formula & symmetry & system & method & Si Bader charge averaged over 2 atoms located 2.1 Å from the center of the defect [e] & q$_{Bader}$(O) for one atom 2.7 Å from the defect center [e] & O Bader charge averaged over 4 atoms located 2.9 Å from the center of the defect [e] & q$_{Bader}$(Si) for one atom 3.0 Å from the defect center [e] & q$_{Bader}$(O) for one atom 3.1 Å from the defect center [e] & q$_{Bader}$(O) for one atom 3.2 Å from the defect center [e] \\
\hline
quartz (silica) & P3$_{2}$21 & C-F pair (C$_\text{O}$–F$_\text{i}$), net charge -1 e & DFT (r2SCAN) & 3.10 & -1.62 & -1.62 & 3.23 & -1.61 & -1.61 \\